Calculated properties

Crystal  Space group  Method  m_e* [m_e]
CdMnSe2  Pm  PBEsol  0.15